| Formula | Space group | Case | Functional | Remark | Result |
|---|---|---|---|---|---|
| silicon | Fd3̄m | (100) cleavage with Ge replacing Si atoms at the fracture plane, 1.69 Ge per nm² or 1 per 4 primitive cells of the plane, neutral cell, cut between atomic planes 1.36 Å apart | r2SCAN | not checked against measurements | change in the rigid work of separation per Ge atom (from the pure crystal's) -0.59 eV; peak traction (in rigid separation) 32.7 GPa; relative change in the peak traction (from the pure crystal's) -3.1 % |
| aluminum | Fm3̄m | (111) cleavage with Ge replacing Al atoms at the fracture plane, 3.63 Ge per nm² or 1 per 4 primitive cells of the plane, neutral cell, cut between atomic planes 2.30 Å apart | RPBE on rescaled r²SCAN geometries | not checked against measurements | change in the rigid work of separation per Ge atom (from the pure crystal's) -0.34 eV; peak traction (in rigid separation, estimated at r2SCAN's peak opening) 9.48 GPa; relative change in the peak traction (from the pure crystal's, estimated at r2SCAN's peak opening) -12.3 % |